DFT results

formula  space group  theory  result
TcRb$_3$F$_8$  P6$_3$mc, no. 186  r²SCAN shifted to the HSE06 gap  RI at 589 nm (polarization ⊥ c) 1.56; n$_c$(589 nm) 1.57
Ti$_2$At$_3$Cl$_3$  P-62m, no. 189  r²SCAN+rVV10 shifted to the HSE06 gap  RI at 589 nm (polarization ⊥ c) 2.34; n$_c$(589 nm) 2.56
SnLa$_2$Cl$_2$  P-3m1, no. 164  r²SCAN+rVV10 shifted to the HSE06 gap  RI at 589 nm (polarization ⊥ c) 2.18; n$_c$(589 nm) 4.49
ordered K$_{0.75}$Li$_{0.25}$Si  Pnma, no. 62  r²SCAN shifted to the HSE06 gap  refractive index n along [100] at λ = 589 nm 3.33; refractive index along the b axis at 589 nm 3.59; n$_c$(589 nm) 3.16
C$_6$H$_{14}$AgClN$_2$O$_4$  P2$_1$/m, no. 11  r²SCAN+rVV10 shifted to the HSE06 gap  refractive index at 27° from [001] at a wavelength of 589 nm 1.67; refractive index along the b axis at 589 nm 1.67; n (λ = 589 nm, E at 44° to a) 1.68
RbFrI$_2$  R-3m, no. 166  r²SCAN+rVV10 shifted to the HSE06 gap  RI at 589 nm (polarization ⊥ c) 1.75; n$_c$(589 nm) 1.76
Co$_2$RaF$_6$  P-31m, no. 162  r²SCAN+U shifted to the HSE06 gap  RI at 589 nm (polarization ⊥ c) 1.51; n$_c$(589 nm) 1.50
CH$_{14}$CoN$_{11}$O$_7$  I4$_1$md, no. 109  r²SCAN+rVV10 shifted to the HSE06 gap  RI at 589 nm (polarization ⊥ c) 1.73; n$_c$(589 nm) 1.92